DFT results

1. ordered Hf₀.₅Zr₀.₅O₂ (Pc, No. 7), fluorine atom occupying an oxygen lattice site (F_O), chemically ordered alloy, most stable configuration at every charge state: DD-r²SCAN (remark: the supercell may bias an open shell's anisotropy; not checked against measurements) algebraically smallest eigenvalue of P_ij, the elastic dipole tensor, in the 0 charge state (positive if the crystal expands) 1.0 eV, second-largest principal component of the elastic dipole tensor for charge state 0 (positive if the defect expands the lattice) 3.6 eV, elastic dipole tensor, max. principal value (q = 0, > 0 for expansion) 8.8 eV